TiFe2Rh (space group F-43m), (110) surface, 6.2 Å film / SCAN+rVV10 (remark: doubtful) / vacuum work function: 4.65 eV
platinum bismuth selenide PtBi2Se (space group R-3m), (11-20)-oriented surface, 5.9 Å film / r²SCAN / vacuum work function: 4.52 eV
Co-Pt-Cu compound Co4Pt2Cu (space group R-3m), (11-20)-oriented surface, 3.9 Å film / r²SCAN / vacuum work function: 4.86 eV
Zr2TiN2 (space group C2/m), (001) surface, 11.3 Å film / GGA-PBEsol / vacuum work function: 3.10 eV
Mg-Hf compound Mg5Hf3 (space group P4/mmm), (110)-oriented surface, 4.4 Å film / r²SCAN / vacuum work function: 3.52 eV
cobalt germanide Co2Ge3 (space group C2/c), (010)-oriented surface, 9.9 Å film / r²SCAN+rVV10 / vacuum work function: 4.64 eV
Ca2Mg3Ag (space group P63/mmc), (10-10) surface, 15.8 Å film / GGA-PBEsol / vacuum work function: 3.16 eV
La-Pt-Zn compound LaPt2Zn2 (space group I4/mmm), (100)-oriented surface, 8.0 Å film / HSE / vacuum work function: 3.71 eV
V4C3 (space group R-3m), (10-11) surface, 12.5 Å film / BEEF-vdW / vacuum work function: 4.92 eV
Mo-Pt-Pd compound MoPtPd, (110)-oriented film, about 11 Å thick (on the ordered crystal's own axes), with Au for the outermost Pd / DFT-LDA / vacuum work function: 5.30 eV
Nb-Ru-Al compound Nb2RuAl3 (space group P63/mmc), (10-10)-oriented surface, 8.9 Å film / MGGAC / vacuum work function: 4.12 eV
Ca2CuFeO3S (space group P4/nmm), (100)-oriented surface, 9.4 Å film / GGA-PBEsol / vacuum work function: 3.67 eV
lanthanum palladium silicide LaPdSi (space group P63/mmc), (11-20)-oriented surface, 6.3 Å film / HSE12s / vacuum work function: 3.45 eV
Sc6MoAs2 (space group P-62m), (10-10) surface, 6.3 Å film / GGA-PBEsol / vacuum work function: 3.04 eV
Pt-Sn compound Pt3Sn4 (space group C2/m), (001)-oriented surface, 5.4 Å film / GGA-PBEsol / vacuum work function: 4.54 eV
Mn-Fe-Ni compound MnFe4Ni5 (space group P4/m), (101)-oriented surface, 8.9 Å film / BLYP / vacuum work function: 3.53 eV
Mn-Au-Ag compound MnAu2Ag6 (space group C2/m), (001)-oriented surface, 12.1 Å film / GGA-PBEsol / vacuum work function: 4.46 eV
silver zinc fluoride Ag3Zn2F8 (space group C2/m), (010)-oriented surface, 9.6 Å film / WC / vacuum work function: 6.60 eV
iridium palladium silicide Ir2PdSi2 (space group P4/mbm), (100)-oriented surface, 7.0 Å film / mBEEF / vacuum work function: 5.19 eV
Sc-Au-Cu compound Sc3Au2Cu (space group P4/mmm), (110)-oriented surface, 4.7 Å film / GGA-PBEsol / vacuum work function: 3.67 eV
Y4Pd2Ag (space group R-3m), (10-11) surface, 4.2 Å film / GGA-PBEsol / vacuum work function: 2.59 eV
Zn-In compound Zn3In, (001)-oriented film, about 8 Å thick, with Pb for the outermost In / HSE / vacuum work function: 4.17 eV
CaPt2GaSi (space group P4/nmm), (100) surface, 6.2 Å film / HSE12s (remark: doubtful) / vacuum work function: 3.97 eV
V-Mn compound V10Mn (space group C2/m), (100)-oriented surface, 6.9 Å film / OFR2 / vacuum work function: 3.87 eV